Computed values

At the DFT (r2SCAN) level, CmPtAs (space group P-6m2) shows a heat of formation of -1.3 eV atom⁻¹.

At the r²SCAN+U level, CuFe2H2As2O10 (space group P-1) shows a cell volume per atom of 11 Å³ per atom.

At the r²SCAN+U+rVV10 level, C2H14CuF8N2O4V2 (space group P-1) shows a depth of the other spin channel's band edge below the valence band maximum of 1.47 eV and an opposite-spin conduction band edge above the CBM of 2.31 eV.

At the r²SCAN shifted to the HSE06 gap level, CsNaHfO3 (space group Cmcm) shows a long-wavelength refractive index of 1.80, a high-frequency relative permittivity of 3.23, a refractive index at a wavelength of 589 nm of 1.82, an optical birefringence (λ → ∞) of 0.071, a double refraction for 589 nm light of 0.075 and an Abbe number (νd) of 45.

According to DFT (r2SCAN), OsTe2 (space group Pa-3) has an average net Bader charge per Os atom of -0.18 e and an average net Bader charge per Te atom of 0.09 e.

At the hybrid DFT (HSE06) level, KTl2V3F12 (space group R-3m, No. 166) shows a calculated min. direct gap of 3.13 eV and a calculated fundamental gap including spin–orbit effects of 3.11 eV.

At the DFT (r2SCAN) level, CaEuCd2Pb2 (space group P3m1, No. 156) shows a cell volume per atom of 28 Å³ per atom.

According to DFT (r2SCAN), YIn (space group Cmcm, No. 63) has a total magnetic moment per atom of 0.1 μ_B/atom.

According to r²SCAN+rVV10, CuAuTe2 (space group C2/m, No. 12) has a first-neighbor distance r(Cu–Te) of 2.57 Å and a first-neighbor distance r(Au–Te) of 2.63 Å.

According to DFT (r2SCAN), Na2NbSe3 (space group P-1, No. 2) has an energy above the ground-state hull of 33 meV atom⁻¹, an E_coh of 3.84 eV atom⁻¹ and a mass per unit volume of 4.59 g/cc.

According to DFT (r2SCAN), Li3ScRh2O6 (space group C2/m) has a r2SCAN Eg w/o SOC of 1.87 eV.

According to r²SCAN+rVV10, Rb(O2)4F6 (space group P-1) has a NN O–O separation of 1.17 Å, a first-neighbor distance r(O–F) of 1.73 Å, a NN F–F separation of 1.93 Å and a first-neighbor distance r(Rb–F) of 2.89 Å.

At the DFT (r2SCAN) level, L12 ScPt3 (space group Pm-3m) shows a reflectivity at 450 nm of 61 %, a reflectivity at 550 nm of 62 %, a reflectivity at 633 nm of 53 % and a reflectivity at 650 nm of 53 %.

According to DFT (r2SCAN), YMg14Mn (space group Amm2, No. 38) has a volume magnetization μ0M of 0.13 T and a spin polarization of the density of states at the Fermi level of -10 %.

At the DFT (r2SCAN) level, Ti3ZnC (space group Cmcm) shows a first-neighbor distance r(Ti–C) of 2.10 Å and a first-neighbor distance r(Ti–Zn) of 2.70 Å.

According to r²SCAN+rVV10, GaIrCl6 (space group C2, No. 5) has a mdh* of 3.4 m0, a hole effective density of states (Nv) at room temperature of 1.6e+20 cm⁻³ and an E(VB) − E(VB−1) of 0.15 eV.

At the DFT (r2SCAN) level, TiCuSn (space group P63/mmc, No. 194) shows a number of 3d electrons per titanium atom in filled states of 3.0, an occupied Ti 3d band centre relative to EF of -1.71 eV, a number of 3d electrons per copper atom in filled states of 9.7, an occupied Cu 3d band centre relative to EF of -3.75 eV, a number of 5s electrons per tin atom in filled states of 1.4 and an occupied Sn 5s band centre relative to EF of -8.56 eV.

At the r²SCAN+rVV10 level, Cu2ZnGeTe4 (space group I-42m) shows a position of the reflectivity dip of 660 nm and a reflectance at the dip minimum of 28 %.

According to DFT (r2SCAN), Ca3Pd5Al6 (space group Pmmn, No. 59) has a free-carrier plasma frequency of 4.12 eV, a square root of the mean-square Fermi velocity of 5.18 ×10⁵ m/s, a ρ·λ of 16.2 ×10⁻¹⁶ Ω m², a minimum plasma energy ħω_p of 2.39 eV, a largest intraband plasma frequency of 5.24 eV and a resistivity–mean free path product along the best axis of 10.2 ×10⁻¹⁶ Ω m².

At the DFT (r2SCAN) level, Ti2MnPd (space group P4/mmm, No. 123) shows a cell volume per atom of 14 Å³ per atom.

At the DFT (r2SCAN) level, La4NiGa3 (space group Pmm2, No. 25) shows a 5d-projected local density of states at the Fermi level per eV per lanthanum atom of 0.91, a 4f-projected local density of states at the Fermi level per eV per lanthanum atom of 0.099, a 3d-projected local density of states at the Fermi level per eV per nickel atom of 0.48, a 4s-projected local density of states at the Fermi level per eV per gallium atom of 0.023 and a 4p-projected local density of states at the Fermi level per eV per gallium atom of 0.61.

According to r²SCAN+U shifted to the HSE06 gap, CaMg30CrO32 (space group P4/mmm, No. 123) has an energy at which direct absorption first reaches 1 per micrometre of 5.42 eV, a calculated energy difference ΔE (absorption onset minus band gap) of 2.64 eV, an energy at which direct absorption first reaches 10 per micrometre of 7.05 eV, a direct optical absorption coefficient α at λ = 589 nm of 0.00 per μm and an ideal solar conversion efficiency of a 0.5 micron thick PV cell without phonon-assisted absorption of 0.2 %.

At the DFT (r2SCAN) level, Hf4InSnB2 (space group P-6m2) shows a product of resistivity and electron mean free path along the least favourable axis of 85.3 ×10⁻¹⁶ Ω m².

At the DFT (r2SCAN) level, Y2AgAl (space group Fm-3m, No. 225) shows a free-carrier plasma frequency of 3.11 eV, a square root of the mean-square Fermi velocity of 3.95 ×10⁵ m/s and a ρ·λ of 20.7 ×10⁻¹⁶ Ω m².